Computed values

At the DFT-HSE06 level, Cu substituting for Pb in LiPbBr3 (space group P21/m) (1 in 6) shows a lattice constant a of 7.430 Å, a lattice constant b of 4.350 Å, a lattice constant c of 10.25 Å, a mean distance from the doped site to its 6 nearest neighbours of 2.743 Å and a change in volume per atom of -2.274 %.
According to DFT-r2SCAN, Zn substituting for Cu (site 3 of 3) in Sr2LaCu9 (space group C2/m) (1 in 27) has a lattice constant a of 9.216 Å, a lattice constant b of 5.317 Å, a lattice constant c of 9.020 Å, a mean distance from the doped site to its 7 nearest neighbours of 2.636 Å and a change in volume per atom of 0.622 %.
At the DFT-r2SCAN level, PdCo2Sc3 (space group P4/mmm) shows a lattice constant a of 3.195 Å, a lattice constant c of 9.601 Å, a density of 6.085 g/cm³, a mean distance to the nearest neighbour of 2.737 Å and a shortest distance between two atoms of 2.705 Å.
According to DFT-HSE06, substitutional Se on the In site in indium disilicate (space group Fd-3m) (1/8 substitution) has a lattice constant a of 9.447 Å, a mean distance from the doped site to its 2 nearest neighbours of 1.890 Å and a change in volume per atom of 1.077 %.
At the r2SCAN+D3(BJ) level, Nb substituting for W (next to 6 Te) in W2V2S5Te3 (space group P3m1) (1 in 6) shows a lattice constant a of 3.306 Å, a lattice constant c of 25.92 Å, a mean distance from the doped site to its 6 nearest neighbours of 2.739 Å and a change in volume per atom of 0.247 %.
At the DFT-r2SCAN level, substitutional Mo on the Cr site (site 5 of 5) in Cr5Ta3N4 (space group P4mm) (dopant: Mo, 20%) (remark: doubtful) shows a lattice constant a of 3.015 Å, a lattice constant c of 14.84 Å, a mean distance from the doped site to its nearest neighbour of 2.222 Å and a change in volume per atom of 2.606 %.
According to DFT-HSE06, substitutional S on the Cl site (12-fold site) in SrBa2Cl6 (space group P-62m) (dopant: S, 5.56%) has a lattice constant a of 8.073 Å, a lattice constant c of 4.511 Å, a mean distance from the doped site to its 12 nearest neighbours of 3.411 Å and a change in volume per atom of 0.481 %.
According to DFT-r2SCAN, Ag2SiS3 (space group Cmc21) has a lattice constant a of 11.55 Å, a lattice constant b of 7.051 Å and a lattice constant c of 6.283 Å.
According to DFT-r2SCAN, substitutional Ni on the Li site (site 1 of 2) in PbLi2GeCl6 (space group R3) (1/6 substitution) has a lattice constant a of 6.872 Å, a lattice constant c of 18.03 Å, a mean distance from the doped site to its 6 nearest neighbours of 2.504 Å and a change in volume per atom of -1.018 %.
At the r2SCAN+D3(BJ) level, V2Mo2S5Se3 (space group Pm) shows a lattice constant a of 5.584 Å, a lattice constant b of 3.219 Å and a lattice constant c of 12.28 Å.
According to DFT-r2SCAN, SrGaBi (space group Pnma) has a lattice constant a of 8.495 Å, a lattice constant b of 4.897 Å, a lattice constant c of 9.334 Å, a density of 6.267 g/cm³, a mean distance to the nearest neighbour of 2.978 Å and a shortest distance between two atoms of 2.688 Å.
At the DFT-r2SCAN level, TiHfN2 (space group R-3m) shows a lattice constant a of 3.120 Å, a lattice constant c of 15.10 Å, a density of 9.954 g/cm³, a mean distance to the nearest neighbour of 2.186 Å and a shortest distance between two atoms of 2.175 Å.
According to DFT-r2SCAN, substitutional P on the Te site (site 1 of 3) in Ag8SeTe3 (space group P1) (1/6 substitution) has a lattice constant a of 4.693 Å, a lattice constant b of 7.381 Å, a lattice constant c of 7.891 Å, a mean distance from the doped site to its 6 nearest neighbours of 2.508 Å and a change in volume per atom of -3.237 %.
According to DFT-r2SCAN, substitutional Pd on the Ni site in Zn4NiRh3 (space group P4/mmm) (1/4 substitution) has a lattice constant a of 2.975 Å, a lattice constant c of 11.78 Å, a mean distance from the doped site to its 8 nearest neighbours of 2.567 Å and a change in volume per atom of 1.166 %.
At the DFT-r2SCAN level, substitutional Se on the Mo site in molybdenum diphosphide (space group Cmc21) (1/12 substitution) shows a lattice constant a of 3.211 Å, a lattice constant b of 11.22 Å, a lattice constant c of 5.025 Å, a mean distance from the doped site to its 7 nearest neighbours of 2.649 Å and a change in volume per atom of 2.236 %.
According to DFT-r2SCAN, In12AgMg3 (space group P4/mmm) has a lattice constant a of 4.580 Å and a lattice constant c of 18.29 Å.
At the DFT-r2SCAN level, CuIrZr (space group Cmcm) shows a lattice constant a of 4.193 Å, a lattice constant b of 9.189 Å, a lattice constant c of 5.094 Å, a density of 11.74 g/cm³, a mean distance to the nearest neighbour of 2.629 Å and a shortest distance between two atoms of 2.547 Å.
According to DFT-r2SCAN, substitutional Si on the As site in Ag3K3As2 (space group R-3m) (1/8 substitution) has a lattice constant a of 5.974 Å, a lattice constant c of 21.51 Å, a mean distance from the doped site to its 3 nearest neighbours of 2.501 Å and a change in volume per atom of 0.012 %.
At the DFT-r2SCAN level, Rh5Ta4Mg (space group P4/mmm) shows a lattice constant a of 2.908 Å, a lattice constant c of 18.34 Å, a density of 13.53 g/cm³, a mean distance to the nearest neighbour of 2.742 Å and a shortest distance between two atoms of 2.693 Å.
According to DFT-r2SCAN, substitutional Hg on the Cu site (4-fold site) in InCu3O6 (space group C2/m) (1/9 substitution) has a lattice constant a of 6.982 Å, a lattice constant b of 9.764 Å, a lattice constant c of 3.154 Å, a mean distance from the doped site to its 4 nearest neighbours of 1.969 Å and a change in volume per atom of 3.317 %.
At the DFT-r2SCAN level, CdCs3Cl5 (space group I4/mcm) shows a lattice constant a of 9.202 Å and a lattice constant c of 15.35 Å.
At the DFT-PBEsol level, N substituting for S in MnS (space group Cmc21) (1 in 16) shows a lattice constant a of 3.525 Å, a lattice constant b of 6.175 Å, a lattice constant c of 5.983 Å, a mean distance from the doped site to its 4 nearest neighbours of 1.873 Å and a change in volume per atom of -15.72 %.
At the DFT-r2SCAN level, Y8Ge5Te (space group I-4) shows a lattice constant a of 8.937 Å and a lattice constant c of 8.826 Å.
According to DFT-PBEsol, substitutional Pt on the Ni site in Zn5NiPd (space group P4/mmm) (1/4 substitution) has a lattice constant a of 4.188 Å, a lattice constant c of 5.717 Å, a mean distance from the doped site to its 8 nearest neighbours of 2.525 Å and a change in volume per atom of 2.493 %.